Calculated properties

Task: estimate the DFT (r2SCAN) result for a (001)-oriented surface of Fe6CoPd5 intermetallic (Immm) (11.2 Å slab).
Answer: specific surface energy 1.8 J m⁻²